Calculated properties

Compound; System; Functional; Remark; Result
the reaction Ir(C2H4)2(acac)* → Ir(C2H4)(acac)* + C2H4* on Ir(211) precovered with 4.4 Al per nm²; 1.82 nm² cell, acac: acetylacetonate; r2SCAN+rVV10//rev-vdW-DF2; "the same calculation in rev-vdW-DF2 missed its lab check on clean surfaces' barriers; DFT didn't follow the whole path"; energy of the transition state relative to the gas-phase reactant -3.56 eV
α-cristobalite SiO2(101) with single silanols (one OH per surface Si) at 4.9 per nm²; "reaction O-AlMe(OiPr)* + H → O-Al(OiPr)* + CH4 (ligand's removal by a hydrogen atom; following O-H* + AlMe2(OiPr) → O-AlMe(OiPr)* + CH4; the grafted Al is bonded to one O and one OH of the surface), 1.63 nm² surface cell"; transition-state theory on ωB97M-V//r2SCAN+rVV10; not checked against measurements; "log10 of the rate of crossing the barrier in s⁻¹ (from the gas at 1 Torr, per free site, 100 °C) -11.4; log10 of the rate of crossing the barrier in s⁻¹ (from the gas at 1 Torr, per free site, 200 °C) -8.1; log10 of the rate of crossing the barrier in s⁻¹ (from the gas at 1 Torr, per free site, 300 °C) -6.0; log10 of the rate of crossing the barrier in s⁻¹ (from the gas at 1 Torr, per free site, 400 °C) -4.5"